DFT results

YIrZn (Cmcm), neutral Zn-on-Ir antisite, 36-atom cell by HSE06 => density of states within about 0.4 eV of the Fermi level 0.384 states/eV per atom
orthorhombic AgAu4Cu2 (Pbam), neutral Ag antisite on the Cu site (Ag_Cu), 28-atom supercell by PBEsol => density of states within about 0.4 eV of the Fermi level 0.313 states/eV per atom
trigonal NaO9Sr2Ta3 (P-3m1) by r2SCAN+D3(BJ) => density of states within about 0.4 eV of the Fermi level 0.190 states/eV per atom
Sc6Ge2PS3 (P-1), Cl substituting for S (site 2 of 2), 1 in 9 by r²SCAN => lattice constant a 3.779 Å, lattice constant b 7.586 Å, lattice constant c 8.482 Å, mean distance from the doped site to its 6 nearest neighbours 2.798 Å, change in volume per atom 0.553 %
Ni2PbPtO6 (R3), Nb substituting for Pb, 1 in 4 by PBEsol (remark: doubtful: the result may have an error that comes from the set-up or the analysis) => net spin moment of the cell 0.108 μB
tetragonal Ba5MgSr4(101) surface (P4/mmm), thickness t = 12.9 Å by vdW-DF3-opt1 => work function 2.55 eV
monoclinic Mn2Se4Ti(010) surface (Cm), thickness t = 8.7 Å by HSE06 => net moment 1.43 μB/atom
orthorhombic BiMg5Y6 (Immm), neutral vacancy on the Y sublattice (V_Y) (next to 2 Bi, 6 Mg and 6 Y), 24-atom supercell by LDA => density of states within about 0.4 eV of the Fermi level 0.944 states/eV per atom
hexagonal As2CoMo(10-10) surface (P6_3/mmc), thickness t = 5.9 Å by r2SCAN+rVV10 => calculated band gap 0.00 eV
orthorhombic Cu10SrZr (Pmmm), Ag on the Cu site (Ag_Cu) (site 2 of 5), 1 out of 20 by r²SCAN => lattice constant a 4.031 Å, lattice constant b 4.998 Å, lattice constant c 8.896 Å, mean distance from the doped site to its 8 nearest neighbours 2.690 Å, change in volume per atom 2.080 %
tetragonal Cu8Ir (I4/mmm), neutral Ir antisite on the Cu site (Ir_Cu) (next to 11 Cu and 1 Ir), Ir-rich case, periodic cell with 27 atoms by PBEsol => defect formation energy 0.68 eV
monoclinic Bi2Cu2LaO4S2 (C2/m), Cl on the S site (Cl_S), 1 out of 8 by SG4 (remark: doubtful: it includes the strain energy of another functional's geometry) => substitution energy -0.86 eV
monoclinic Ge3Pt4SiTi4 (Cm), neutral Pt antisite on the Ge site (Pt_Ge) (site 1 of 3), 36-atom supercell by r2SCAN+D3(BJ)-ATM (remark: doubtful) => net spin moment of the cell 2 μB
monoclinic S4SnTe (C2/m), freestanding sheet, 3 monolayers by HSE06+D3 => electron affinity 4.90 eV
monoclinic S2Se2SnZr (Cm) by rev-vdW-DF2 => volume 24.5 Å³/atom
rutile vanadium dioxide(110) surface (P4_2/mnm), thickness t = 6.4 Å by HSE06 (remark: doubtful) => electron affinity 5.22 eV
Y2Sc3AlN6 (Pm), S substituting for N (site 1 of 6), 1 in 12 by r²SCAN => lattice constant a 5.641 Å, lattice constant b 3.362 Å, lattice constant c 8.027 Å, mean distance from the doped site to its 6 nearest neighbours 2.475 Å, change in volume per atom 5.963 %
monoclinic AgCaS3Y (C2/m), Te on the S site (Te_S) (next to 4 Ag and 2 Y), 1 out of 18 by PET-OMat-S+D3(BJ) (machine-learned potential) => substitution energy 1.25 eV
In4Ga2AsSb5 (P3m1), neutral In vacancy (site 3 of 4), 36-atom cell, from the pure elements by r2SCAN+rVV10 (remark: doubtful) => defect formation energy 1.93 eV
NiCu2Zn3 (P-3m1), (10-10) surface, 3.5 Å film by HSE06 => work function 3.78 eV
tetragonal Fe4Ni3Pd2Pt(110) surface (P4mm), thickness t = 7.4 Å by HSE06 => net moment 1.61 μB/atom
rhombohedral Mg2Pd3Sn2(11-20) surface (R3m), thickness t = 11.2 Å by HSE06 => work function 4.28 eV
tetragonal IrPtSi2Y(100) surface (P4/nmm), thickness t = 6.1 Å by PBEsol => calculated band gap 0.00 eV
monoclinic C8NbTa3Ti4 (C2/m) by HSEsol => density of states within about 0.4 eV of the Fermi level 0.239 states/eV per atom
orthorhombic Ga2Pd2PtRh (Pmc2_1) by r²SCAN => lattice constant a 4.072 Å, lattice constant b 7.728 Å, lattice constant c 5.511 Å, density 12.45 g/cm³, mean distance to the nearest neighbour 2.537 Å, shortest distance between two atoms 2.515 Å
α-rubidium azide, Ra on the Rb site (Ra_Rb), 1 out of 8 by r²SCAN => substitution energy 0.89 eV
tetragonal Nb2Si2Ta (P4/mbm) by PET-OMAD-S (machine-learned potential) => elastic Debye temperature 442.4 K
BaYPd2Ga2 (P-3m1), (11-20) surface, 6.8 Å film by HSE06 => density of states within about 0.2 eV of the Fermi level 0.698 states/eV per atom
orthorhombic N3Sc2Zr(001) surface (Immm), thickness t = 19.1 Å by r²SCAN => mean distance to the nearest neighbour 2.205 Å, distance between the film's outermost nuclei 17.36 Å, shortest distance between two atoms 2.120 Å
monoclinic Ag5Cu4 (C2/m), Pt on the Ag site (Pt_Ag) (site 2 of 3), 1 out of 20 by PET-OMat-S (machine-learned potential) => substitution energy -0.43 eV
trigonal AsCuMg (P3m1), neutral vacancy on the Cu sublattice (V_Cu) (10-fold site), 54-atom supercell by TM (remark: doubtful: the average over energy may be far from the value at the Fermi level itself, and can even change the other way) => density of states within about 0.4 eV of the Fermi level 0.095 states/eV per atom
trigonal Pd2Se3Tl (P-3m1), Cd on the Tl site (Cd_Tl), 1 out of 6 by PBEsol => substitution energy 0.01 eV